With r²SCAN+rVV10, we obtain for C6H6 adsorbed on amorphous Si3N4 with 4.3 NH2 and 4.3 NH per nm² (1.16 nm² cell) (remark: not checked against measurements; one patch of a glass that a learned potential made; the slab has a lower form) a molecular adsorption energy (negative if bound) of -0.53 eV.

With ωB97M-V//r²SCAN+rVV10, we obtain for tricarbonyl(2,3-dimethylbutadiene)ruthenium adsorbed on a full inhibitor layer of (dimethylamino)trimethylsilane (bound by SiMe3(NMe2) + H* → SiC3H9* + C2H7N; 2.8 per nm²) on amorphous SiO2 with 4.1 OH/nm² (1.45 nm² surface unit cell) (remark: not checked against measurements; one patch of a glass that a learned potential made; the slab has a lower form) a molecular adsorption energy (negative if bound) of -0.64 eV.

With rev-vdW-DF2//r²SCAN+rVV10, we obtain for tetrakis(dimethylamido)hafnium adsorbed on a full inhibitor layer of acetic acid (bound by AcOH → C2H3O2* + ½ H2; 6.7 per nm²) on bare Cu(111) surface (1.48 nm² surface unit cell) (remark: not checked against measurements) a molecular adsorption energy (negative if bound) of -0.46 eV.

Calculations on bis(ethylcyclopentadienyl)ruthenium adsorbed on a full inhibitor layer of ethanol (bound by EtOH + OH* → C2H5O* + H2O; 5.9 per nm²) on amorphous HfO2 with 6.7 OH per nm² (1.19 nm² cell) with optB88-vdW//r²SCAN+rVV10 (remark: not checked against measurements; one patch of a glass that a learned potential made) yield a molecular adsorption energy (negative if bound) of -1.07 eV.